DFT results

* Ca2Zr3Ta4C8 (space group P-3m1): r2SCAN meta-GGA total magnetic moment per atom 0.0 Bohr magnetons per atom
* CsSr₂Au₃(010) surface (space group Cmcm, orthorhombic): r2SCAN meta-GGA E_vac − EF 1.5 eV
* TaNbC₂ (space group R3̄m, rhombohedral): r2SCAN meta-GGA shear modulus 224 GPa, Young's modulus 546 GPa
* CsHf₈Ta₈C₈P₄Se₈ (space group P6̄m2, hexagonal): r2SCAN meta-GGA shear modulus 30 GPa, Young's modulus 76 GPa
* Sc₆Sn₇Cl₃₂ (space group P3̄, trigonal): r2SCAN+rVV10 bulk modulus 15 GPa
* Sb₂O₃(SO₄)₂(0001) surface (space group R32, rhombohedral): r2SCAN+rVV10 IE (semilocal DFT) 9.66 eV, electron affinity (semilocal DFT) 6.61 eV
* Zn₂PtO₄ (space group Cm, monoclinic): the study of doping limits (r2SCAN, against HSE06's band edges) lowest Fermi level attainable by p-type doping, referenced to the VBM 1.04 eV, n-type Fermi-level pinning position below the conduction band edge 1.15 eV, lesser of the p-type doping limit above EV and the n-type doping limit below EC 1.04 eV
* Te₃SO₁₂ (space group P1̄, triclinic): r2SCAN+D4 heat of formation -1.0 eV/atom
* Tl₂UCl₅ (space group Pnma, orthorhombic): HSE06 hybrid DFT calculated energy band gap 2.5 eV
* TiMnFe4Si2 (space group R-3m): r2SCAN meta-GGA shear modulus 155 GPa, Young's modulus 383 GPa
* Li₃NbS₄ (space group I4₁/amd, tetragonal): HSE06 hybrid DFT calculated min. direct gap 2.10 eV, calculated Eg^SOC 2.00 eV
* Ba₄IrO₆ (space group R3̄c, rhombohedral): r2SCAN meta-GGA total magnetic moment per atom 0.0 Bohr magnetons per atom
* CdZn₁₉Sn₂₀N₄₀ (space group P1, triclinic): HSE06 hybrid DFT calculated Eg^SOC 1.38 eV, mass density 6.57 g/cm³, energy relative to competing phases 40 meV atom⁻¹
* Sc₃PbB₅ (space group P6̄m2, hexagonal): r2SCAN meta-GGA mean atomic volume 13 Å³ per atom
* Ni(HF2)3 (space group P-1): r2SCAN+U calculated energy band gap 1.1 eV
* CuNi₄₀IrTe₃₂ (space group Pm, monoclinic): r2SCAN meta-GGA mean atomic volume 19 Å³ per atom
* Na3SeF (space group Pm-3m): r2SCAN meta-GGA calculated energy band gap 3.0 eV
* Ca₂YAgAsBr₅ (space group P3m1, trigonal): r2SCAN+rVV10 mean atomic volume 29 Å³ per atom
* Lu₃TaO₇ (space group P2₁/c, monoclinic): r2SCAN meta-GGA lowest formation energy of an AB + BA antisite defect pair 0.88 eV
* Hf₃InPbB₄ (space group P3m1, trigonal): r2SCAN meta-GGA shear modulus 97 GPa, Young's modulus 233 GPa
* Sr₂ThSi₄O₁₂(100) surface (space group P4/nbm, tetragonal): r2SCAN meta-GGA E_surf 1.1 J m-2
* Sr₅CaIr₄O₁₈ (space group Pc, monoclinic): r2SCAN meta-GGA heat of formation -1.8 eV/atom
* MgCl₂(310) surface (space group P4₂/mnm, tetragonal): r2SCAN meta-GGA (remark: perhaps lowered by a distortion) E_surf 0.3 J m-2
* CoAlGeO₅(100) surface (space group P1̄, triclinic), no spin: r2SCAN meta-GGA E_surf 1.3 J m-2